First-principles data

r2SCAN run on amorphous InGaZnO4 of low density (5.24 g/cm³), O atom (bonded to 1 In and 2 Ga; 3.07 Å from the defect) at an O vacancy (charge +2; the missing O was bonded to 2 In and 1 Ga; nearest metals In at 2.4 Å, Ga at 2.5 Å, In at 2.6 Å, Ga at 3.2 Å and In at 3.4 Å) (remark: such values missed their lab check; a learned potential made the glass) finished: NQCC C_Q for ¹⁷O = 4.93 MHz, asymmetry parameter of the nuclear quadrupole interaction = 0.32
r2SCAN run on amorphous InGaO_x (In/Ga = 1/2), O atom (bonded to 3 In and 1 Ga; 3.44 Å from the defect) at an O vacancy (charge +2; the missing O was bonded to 2 In and 1 Ga; nearest metals Ga at 2.1 Å, In at 2.4 Å, In at 2.7 Å, Ga at 3.0 Å and Ga at 3.4 Å) (remark: such values missed their lab check; a learned potential made the glass) finished: NQCC C_Q for ¹⁷O = 2.00 MHz, asymmetry parameter of the nuclear quadrupole interaction = 0.86
LAK on r²SCAN geometries run on amorphous InZnO_x (In/Zn = 5/1), O atom (bonded to 3 In and 1 Zn; 3.91 Å from the defect) at interstitial H (charge -1; as H on metal; nearest metals In at 1.9 Å, In at 2.0 Å, In at 2.2 Å, In at 3.2 Å and Zn at 3.3 Å) (remark: such values missed their lab check; a learned potential made the glass; usually not the lowest form at this charge) finished: NQCC C_Q for ¹⁷O = 5.03 MHz
HSE06 on r²SCAN geometries run on In2O3 with an amorphous structure, O atom (bonded to 4 In at 2.10 to 2.27 Å), sample 3, generated by quenching, no defect introduced (remark: such values missed their lab check; a learned potential made the glass) finished: NQCC C_Q for ¹⁷O = 2.38 MHz
LAK on r²SCAN geometries run on a-InGaZnO (In:Ga:Zn = 10:1:1), O atom (bonded to 3 In; to 4 In without the defect; 1.83 Å from the defect) at an O vacancy holding one H (charge -1; as H on metal; the missing O was bonded to 4 In; nearest metals In at 2.2 Å, In at 2.2 Å, In at 2.2 Å, In at 2.3 Å and In at 3.6 Å) (remark: such values missed their lab check; a learned potential made the glass; it may ionize in a larger cell; metals trap two of the electrons, and in HSE06 such forms are almost never as stable as charge +1; the sign means little, as η is near 1) finished: NQCC C_Q for ¹⁷O = -2.45 MHz
r2SCAN run on amorphous InGaO_x (In/Ga = 1/5), O atom (bonded to 3 Ga; 2.91 Å from the defect) at an O vacancy holding one H (charge +1; as H on metal; the missing O was bonded to 1 In and 2 Ga; nearest metals Ga at 1.8 Å, In at 2.2 Å, Ga at 2.3 Å, Ga at 3.4 Å and Ga at 3.7 Å) (remark: such values missed their lab check; a learned potential made the glass) finished: NQCC C_Q for ¹⁷O = 6.60 MHz, asymmetry parameter of the nuclear quadrupole interaction = 0.28
HSE06 on r²SCAN geometries run on amorphous In-Ga-Zn oxide (In:Ga:Zn = 2:1:1), O atom (bonded to 3 In and 1 Ga; 2.62 Å from the defect) at interstitial H (charge +1; as a hydroxyl; nearest metals Zn at 2.2 Å, Ga at 2.4 Å, Zn at 2.4 Å, In at 2.6 Å and In at 2.8 Å) (remark: such values missed their lab check; a learned potential made the glass) finished: NQCC C_Q for ¹⁷O = -2.15 MHz
LAK on r²SCAN geometries run on amorphous InZnO_x (In/Zn = 1/2), O atom (bonded to 2 In and 2 Zn; 3.00 Å from the defect) at an O vacancy (charge +2; the missing O was bonded to 3 In and 2 Zn; nearest metals Zn at 2.2 Å, In at 2.4 Å, In at 2.4 Å, Zn at 2.4 Å and In at 2.6 Å) (remark: such values missed their lab check; a learned potential made the glass) finished: NQCC C_Q for ¹⁷O = 1.39 MHz
r²SCAN with semicore states run on amorphous In-Zn oxide (In:Zn = 1:3), O atom (bonded to 3 In and 1 Zn at 2.15 to 2.17 Å), defect-free, quenched sample 4 (remark: such values missed their lab check; a learned potential made the glass) finished: NQCC C_Q for ¹⁷O = 1.78 MHz
LAK on r²SCAN geometries run on amorphous In-Ga-Zn oxide (In:Ga:Zn = 1:1:2), O atom (bonded to 1 Ga and 2 Zn; 2.82 Å from the defect) at an O vacancy holding two H (charge 0; as two H on metals; the missing O was bonded to 2 In and 2 Zn; nearest metals Zn at 2.1 Å, Zn at 2.2 Å, In at 2.2 Å, In at 2.5 Å and Zn at 3.5 Å) (remark: such values missed their lab check; a learned potential made the glass) finished: NQCC C_Q for ¹⁷O = 4.01 MHz
LAK on r²SCAN geometries run on amorphous In-Ga-Zn oxide (In:Ga:Zn = 2:2:1), O atom (bonded to 2 Ga and 1 Zn; 3.62 Å from the defect) at interstitial H (charge -1; as H on metal; nearest metals In at 1.7 Å, Ga at 2.5 Å, Ga at 2.6 Å, Ga at 3.3 Å and Ga at 3.3 Å) (remark: such values missed their lab check; a learned potential made the glass; the structure isn't a minimum in HSE06; usually not the lowest form at this charge) finished: NQCC C_Q for ¹⁷O = 5.25 MHz
LAK on r²SCAN geometries run on a-InGaZnO (In:Ga:Zn = 1:3:6), O atom (bonded to 1 In, 1 Ga and 1 Zn at 1.82 to 2.16 Å), sample 1, generated by quenching, no defect introduced (remark: such values missed their lab check; a learned potential made the glass) finished: NQCC C_Q for ¹⁷O = 4.00 MHz
HSE06 on r²SCAN geometries run on a-InGaZnO (In:Ga:Zn = 3:1:1), O atom (bonded to 4 In; 3.00 Å from the defect) at an O vacancy holding two H (charge 0; as two H on metals; the missing O was bonded to 2 In and 2 Zn; nearest metals Zn at 1.9 Å, In at 2.2 Å, Zn at 2.5 Å, In at 2.5 Å and Zn at 3.0 Å) (remark: such values missed their lab check; a learned potential made the glass) finished: NQCC C_Q for ¹⁷O = 1.64 MHz
LAK on r²SCAN geometries run on amorphous Ga-Zn oxide (Ga:Zn = 1:1), O atom (bonded to 1 Ga and 2 Zn; 3.59 Å from the defect) at interstitial H (charge +1; as a hydroxyl; nearest metals Ga at 2.3 Å, Zn at 2.3 Å, Ga at 2.4 Å, Ga at 2.6 Å and Zn at 2.8 Å) (remark: such values missed their lab check; a learned potential made the glass) finished: NQCC C_Q for ¹⁷O = 4.08 MHz
LAK on r²SCAN geometries run on a-InGaZnO (In:Ga:Zn = 5:1:3), O atom (bonded to 2 In and 2 Zn; 3.00 Å from the defect) at an O vacancy (charge +2; the missing O was bonded to 3 In and 1 Zn; nearest metals In at 2.3 Å, In at 2.3 Å, Zn at 2.6 Å, In at 2.6 Å and In at 3.7 Å) (remark: such values missed their lab check; a learned potential made the glass) finished: NQCC C_Q for ¹⁷O = -2.66 MHz
r2SCAN run on amorphous In-Ga-Zn oxide (In:Ga:Zn = 1:2:1), O atom (bonded to 2 Ga and 2 Zn; 3.50 Å from the defect) at interstitial H (charge +1; as a hydroxyl; nearest metals Ga at 2.4 Å, Ga at 2.4 Å, Zn at 2.4 Å, Ga at 2.7 Å and Zn at 2.8 Å) (remark: such values missed their lab check; a learned potential made the glass; the sign means little, as η is near 1) finished: NQCC C_Q for ¹⁷O = -2.30 MHz, asymmetry parameter of the nuclear quadrupole interaction = 0.91